Simulation summary

Crystal  Space group  System  Functional  Remark  Result
clean MgO(100) surface  -  ordered monolayer of the sulfonic acid C8H18O3S (R-SO3H → RSO3* + H*, R = octyl, H* on a surface anion), areal density 3.25 nm⁻², 2-molecule supercell  optB88-vdW on rev-vdW-DF2 geometries  this kind of calculation missed its lab check; such changes were mostly too negative  work function change upon coating (vacuum level shift, no band bending) 0.89 eV
clean TiN(100) surface  -  ordered monolayer of the sulfonic acid C18H38O3S (R-SO3H → RSO3* + ½ H2, R = octadecyl), areal density 3.74 nm⁻², 1-molecule supercell  optB88-vdW on rev-vdW-DF2 geometries  not checked against measurements; noisy by about 0.05 eV  work function of the bare surface 3.20 eV
gas-phase dissociation CoCp(CO)(SMe2) → CoCp(SMe2) + CO  -  -  r2SCAN-D4//ωB97X-D3(BJ)  not checked against measurements; a ground state's spin is unsure  0 K bond dissociation energy 2.00 eV
β-gallium sesquioxide  #12  Al in an interstitial position, charge state +3  PBEsol (partly with r2SCAN force constants) + T-matrix  not checked against measurements; the defect's scattering is probably a little low; a charged defect's resonance can depend on the cell's size  lowest resonant phonon-scattering frequency, sharp or broad, from the scattering phase shifts 2.6 THz
substitutional Mg on the Ni site in amorphous Ni60Nb40  -  sample mean, one value per site  r2SCAN  not checked against measurements; a learned potential made the glass; only 2 sites gave a value  formation energy of the substitutional atom, bulk Mg and Ni references 1.37 eV
amorphous In-Ga oxide (In:Ga = 1:1)  -  O atom (bonded to 1 In and 2 Ga; 3.96 Å from the defect) at an O vacancy (charge 0; the missing O was bonded to 3 In and 1 Ga; nearest metals In at 1.7 Å, In at 2.0 Å, In at 2.4 Å, Ga at 2.4 Å and Ga at 3.4 Å)  r2SCAN  not checked against measurements; a learned potential made the glass; with the core hole its sign may differ  O 1s BE shift (initial state only) vs. mean O BE of the defect-free film -0.27 eV; change in the atom's initial-state O 1s binding energy on introducing the defect 0.02 eV
the reaction Mo(N(CH3)2)4* → Mo(N(CH3)2)3* + N(CH3)2* on Mo(321) precovered with 3.0 N(CH3)2 per nm²  -  1.67 nm² cell  rev-vdW-DF2  this method missed its lab check on clean surfaces' barriers  forward barrier Ea,fwd, referenced to the adsorbed reactant 0.30 eV; transition-state energy relative to the gas-phase reactant -1.71 eV
amorphous form of In2O3  -  O atom (of a hydroxyl; neighbours In at 2.19 Å (which has 6 O), In at 2.27 Å (6 O), In at 2.29 Å (5 O); H at 0.973 Å; 0.97 Å from the defect) at interstitial H (charge -1; as a hydroxyl; nearest metals In at 2.6 Å, In at 2.7 Å, In at 2.7 Å, In at 2.9 Å and In at 3.5 Å)  LAK ΔSCF on r2SCAN geometries  a learned potential made the glass; it may ionize in a larger cell; metals trap two of the electrons, and in HSE06 such forms are almost never as stable as charge +1; includes a lasting rearrangement of the glass; without the cell's charged background, about 0.2 eV higher per unit of positive charge  ΔEB(O 1s) with respect to the pristine-film O average 2.09 eV
zinc telluride (ZnTe)  -  Sb substitutional on Zn, lowest-energy structure taken separately for each charge  DD-r2SCAN  not checked against measurements  relaxation volume ΔV_rel of the 0 charge state 23.9 Å³; slope of the defect formation energy versus biaxial strain in the (001) plane (tensile positive) for charge state 0 -69 meV/%; rate of change of the formation energy with uniaxial-stress tensile strain along [110], q = 0, lowest value over orientations -46 meV/%; highest slope of formation energy vs. tensile strain among defect orientations, uniaxial stress along [110], charge 0 -22 meV/%
Cl⁺ + WOCl3(py) + 2 e⁻ channel of gas-phase electron-impact ionization of WOCl4(py)  -  py: pyridine  r2SCAN-D4//ωB97X-D3(BJ)  not checked against measurements  thermodynamic threshold (T = 0 K) 15.64 eV
solid C15H30N3O6Sb (SMILES CCN(CC)C(=O)[O][Sb]([O]C(=O)N(CC)CC)[O]C(=O)N(CC)CC)  -  molecular crystal in the R-3 structure, primitive cell of 2 formula units  r2SCAN-D4//rev-vdW-DF2  the same calculation in rev-vdW-DF2 missed its lab check on differences between like compounds  enthalpy change on sublimation at 298 K 165.7 kJ mol⁻¹
amorphous ternary oxide containing indium and gallium in a mole ratio of 2 to 1  -  O atom (of a hydroxyl; neighbours Ga at 1.92 Å (which has 4 O), Ga at 2.17 Å (5 O), In at 2.37 Å (6 O); H at 0.994 Å; 0.99 Å from the defect) at interstitial H (charge +1; as a hydroxyl; nearest metals Ga at 2.2 Å, Ga at 2.5 Å, In at 2.7 Å, In at 2.8 Å and Ga at 2.8 Å)  r2SCAN  not checked against measurements; a learned potential made the glass; without the cell's charged background, about 0.2 eV higher per unit of positive charge; with the core hole its sign may differ  O 1s BE shift (initial state only) vs. mean O BE of the defect-free film 0.97 eV; change in the atom's initial-state O 1s binding energy on introducing the defect 1.48 eV
amorphous TiSi2O6  -  one Kr atom, at one cell's lowest site, centred 3.24 Å from the nearest atom of the undisturbed glass, closest contact Kr to O 3.35 Å  PBE0-D3(BJ) on r2SCAN+rVV10 geometries  not checked against measurements; a learned potential made the glass; bonds of the glass change  solution energy (relative to the free gas, negative if bound) -0.19 eV
an O vacancy in amorphous In-Ga-Zn oxide (In:Ga:Zn = 10:1:1)  -  mean over 4 sites with 2 In + 1 Zn around the O site, Fermi level at the conduction band minimum, against ½O2  HSE06  a learned potential made the glass; not checked against measurements  formation energy of the defect in the +2 charge state 2.12 eV
a single Ge adatom on Zr(0001)  -  -  r2SCAN+rVV10  not checked against measurements; the slab's magnetism may be an artefact  adsorption energy relative to the free atom (negative = bound) -4.859 eV
O vacancy with added F near the interface of orthorhombic Hf0.5Zr0.5O2(100) on amorphous SiO2  -  1.8 Å beyond interface 1, inside orthorhombic Hf0.5Zr0.5O2  r2SCAN  one site in one model; the defect moves or rebonds away from this site; not checked against measurements  ΔE_pass vs. F2 molecules (exothermic < 0), EF at midgap of o-Hf0.5Zr0.5O2 -3.44 eV; passivation reaction energy (negative if exothermic) from HF, releasing 1/2 H2 (Fermi level at mid-gap of orthorhombic Hf0.5Zr0.5O2) -0.62 eV
amorphous Al3O3N network  -  reaction Al-N + NH3 → Al-NH2 + H-N of one molecule with one Al-N bond, Al–N 1.91 Å, one bond taken as typical, target Al linked to 1 O and 3 N, outgoing N linked to 4 Al at 87°/113°/114° to the bond  r2SCAN+rVV10  this method missed its lab check on reaction energies; a learned potential made the glass; other bonds change too; the search is unsure in glasses with a metal; the attacked bond doesn't fully break  ΔG_rxn (25 °C, each gas at 1 bar) 2.46 eV; ΔG_rxn (400 °C, each gas at 1 bar) 3.12 eV; ΔG_rxn (900 °C, each gas at 1 bar) 3.95 eV
precursor complex for gas-phase protolysis, Ta(N(CH3)2)5 + H2O2 → Ta(N(CH3)2)4(OOH) + HN(CH3)2  -  spin-zero state  ωB97M-V//ωB97X-D3(BJ)  not checked against measurements  ΔH_298 with respect to the isolated reactants -42.8 kJ mol⁻¹
tungsten hemicarbide (W2C)  #162  beryllium impurity atoms dissolved, chemical-potential range limited by precipitation of the pure elements or by vacancies forming spontaneously, without other compounds as competing phases  RPBE on r2SCAN geometries  not checked against measurements  activation energy for interstitial diffusion at equilibrium under W-rich conditions, referenced to the most stable site 3.00 eV; activation energy for interstitial diffusion at equilibrium under C-rich conditions, referenced to the most stable site 3.05 eV
the reaction HCHO* → CH2* + O* on Ru(0001) precovered with 1.3 dmpd per nm²  -  1.59 nm² cell, dmpd: 2,4-dimethylpentadienyl  r2SCAN+rVV10//rev-vdW-DF2  not checked against measurements  ΔE_rxn (species adsorbed separately) -1.16 eV
M-phase (P21/c) ZrO2 (111) film with 6 layers of metal ions and vacuum on both sides  -  no surface passivation, La incorporated on Zr sites of the uppermost cation layer, 2 per 49 Å² cell along with 1 oxygen vacancy  r2SCAN+rVV10  not checked against measurements; the k-mesh can miss a band edge  ionization potential (IP) at the face nearest the dopants 6.41 eV; ionization potential on the side away from the dopants 6.94 eV; electron affinity of the surface near the dopants 2.34 eV; electron affinity of the far surface 2.87 eV; calculated band-gap energy (counting any surface states) 4.07 eV
reaction AlH(CH3)2* → Al(CH3)2* + H* on Al-terminated RuAl(100) precovered with 1.9 dmbd per nm²  -  1.61 nm² cell, dmbd: 2,3-dimethylbutadiene  harmonic transition-state theory on rev-vdW-DF2  this method missed its lab check on clean surfaces' barriers; the program warned about an electronic state  300 °C reverse rate constant per site at unit coverages, log10(k/s⁻¹) 6.2
monoclinic ZrO2  P21/c  Ta on Zr's site next to Y on Zr's site, charge -1, spin 1/2, about C1 symmetry, nucleus: O with 3 Zr at 2.12 to 2.30 Å and 1 Ta at 2.19 Å, 2.19 Å from the atom with the most spin  DD-PBE0 on HSE06 geometries  -  ¹⁷O isotropic hyperfine coupling constant 0.48 MHz; electron–nuclear dipolar coupling constant T for ¹⁷O (A∥ = A_iso + 2T) -3.64 MHz; ¹⁷O nuclear quadrupole coupling e²Qq/h -1.16 MHz; Voronoi spin population of the atom 0.038 electrons
gas-phase abstraction Rh(cod)Cp + F → Rh(cyclo[CH2CH2CHCHCH2CHCHCH])Cp + HF  -  cod: 1,5-cyclooctadiene  ωB97X-D3(BJ)  -  q_Hirshfeld(Rh) in product 1 0.35 e; length of the new fluorine–hydrogen bond in the second reaction product 0.93 Å; MBO(F–H) for the new bond in the second product 0.97; q(F) (Hirshfeld, second product) -0.22 e
reaction of water with Ge(OH)3-OSiH3 (SiGe oxide cluster model) that breaks the Ge–O bond in aqueous solution  -  in neat water with 2 additional explicit waters, associative route  ωB97M-V/SMD//B3LYP-D4  this method missed its lab check  ΔE(IM3, adduct) relative to separated reactants -20.1 kJ mol⁻¹; ΔEel(separated reactants → TS4, Ge–O scission) -18.1 kJ mol⁻¹; electronic energy of the product complex relative to the isolated reactants -38.2 kJ mol⁻¹
clean α-quartz SiO2(0001) terminated with Si–O–Si bridges  -  reaction ZrCp(NMe2)3 → Zr(C5H5)(NMe2)2* + NMe2* (dissociative adsorption), cell area 1.44 nm²  r2SCAN+rVV10  this method missed its lab check on barriers; may be largely strain; the saddle may be that of another motion  activation energy from the adsorbed state 2.96 eV; relative energy of the TS (separated reactants = 0) 2.29 eV; overall ΔE‡ (greatest rise from any state to any that follows it) 2.96 eV
Y+P co-substituted Hf0.5Zr0.5O2 with the tetragonal P42/nmc structure (cation-site fractions: 3.12% Y, 3.12% P)  -  no applied stress, one SQS realization with cell contents Hf15Zr15YPO64  LDA  not checked against measurements  one third of the trace of the optical dielectric tensor 5.30
gas-phase oxidative-addition pathway from IrCl3 + N2H4 to Ir(NH2)2Cl3  -  -  PW6B95-D3(BJ)//ωB97X-D3(BJ)  the same calculation in ωB97M-V missed its lab check on transition metals' reaction enthalpies; strong spin-orbit coupling is left out  enthalpy change from reactants to products at 298 K -271.8 kJ mol⁻¹
a Ga dangling bond (backed by three N) with added NH2 near the interface of SiO2 on the polar faces of GaN  -  0.6 Å into the GaN from interface 1, the Ga face, (0001), of GaN against SiO2  HISS  one site in one model; a metastable level in HSE06; a lower structure may be missing; the passivant also bonds to other atoms; its depth differs with its charge; the same calculation in HSE06 missed its lab check  thermodynamic charge-state transition energy (+2/+1) from the valence band top of GaN 1.45 eV; thermodynamic charge-state transition energy (+1/0) from the valence band top of GaN 0.66 eV
interstitial O near the interface of SiO2 with the polar 4H-SiC faces, (0001) and (000-1)  -  2.2 Å into the 4H-SiC from interface 2, the C face, (000-1), of 4H-SiC against SiO2, bonded to 3 Si at charge +2, bonded to 1 C + 2 Si at charge -2  TASK  one site in one model; involves a charge that breaks a bond of the interface's own; the same calculation in HSE06 missed its lab check  0/-2 trap level above the valence band edge of 4H-SiC 2.56 eV
aqueous cleavage of the Si-O bond of Si(OSiH3)2(O⁻)-OSiH3 (a cluster model of SiO2 in an alkali) by acid hydrolysis with H3O⁺  -  extra explicit waters: 3, etchant: 1 M, mechanism: associative  ωB97M-V/C-PCM//B3LYP-D4  this method missed its lab check; in ωB97M-V/SMD it lies below a neighboring minimum, so is no barrier from that side  ΔG‡(TS1) vs. separated reactants (Si–O formation, 25 °C) -43.7 kJ mol⁻¹; Gibbs free energy of the second transition state (H transfer) relative to the separated reactants at 25 °C -18.0 kJ mol⁻¹; ΔG(separated reactants → H-transfer TS3) at 25 °C -21.8 kJ mol⁻¹
gallium monophosphide (GaP)  -  Ga-on-P antisite defect, total spin moment of 3 μB in the +1 charge state and 2 μB in the 0 charge state  r2SCAN  the spin is unsure; a lower electronic state was found; such values missed their lab check  ΔE_rel at q = +1, initial geometry q = 0 0.23 eV; electron–phonon coupling strength (Huang–Rhys factor) in charge state +1, from the geometry of charge state 0 12; effective phonon frequency ħΩ for charge state +1 in the +1/0 configuration coordinate diagram 19 meV; ΔE_rel at q = 0, initial geometry q = +1 0.27 eV; electron–phonon coupling strength (Huang–Rhys factor) in charge state 0, from the geometry of charge state +1 12; effective phonon frequency ħΩ for charge state 0 in the +1/0 configuration coordinate diagram 22 meV